With r²SCAN+SOC, we obtain for Pb2SnS2Te in P3m1 (remark: doubtful: the gap is so narrow that the bands may be crossed or inverted) a theoretical band gap of 0.10 eV.
With r²SCAN+SOC, we obtain for TiTa2Si6 in C222 an E_form of -0.50 eV/atom.
Calculations on Hg6STe5 in C222 with r2SCAN yield a lowest ω_opt(Γ) (< 0 if imaginary) of 13.09 cm^-1.
With r²SCAN+SOC, we obtain for Cu2GeS3 in Imm2 ([010] axis strained uniaxially by -1.5%) a mean atomic volume of 18.2 Å³ per atom.
Calculations on CaLaZnSbO6 in Cm with HISS+SOC (remark: without LO-TO splitting) yield a highest Γ-point phonon frequency of 769 cm^-1.
Calculations on Cs2TlCl5 in I4mm with r²SCAN+D4 yield a total (electronic + ionic) dielectric constant of 6.2.
Calculations on Li6Br2ICl3 in P1 with r2SCAN yield a highest Γ-point phonon frequency of the simulation cell of 382.4 cm^-1 and a mixing energy relative to Li3BrI2 and Li3BrCl2 in the Imm2 structure of 10.09 meV/atom.
With r²SCAN+D4, we obtain for CsRb2SbF6 in R3 an average electron effective mass of 2.26 m_0.